Cd4SnSe5 [I4/mmm], uniaxial [110] strain of -1% by PET-MAD-S 1.6 (machine-learned potential) => strain-induced change in total energy 0.735 meV atom⁻¹, uniaxial stress σ (positive in tension) -0.975 GPa
LiHg2TlSe4 [I-42m] by optB88-vdW => volume 29.6 Å3/atom